Simulation summary

Q: What does PET-OMat-S (machine-learned potential) give for Nb5CN4 (I4/m)?
A: The atomic volume is 11.2 A^3/atom.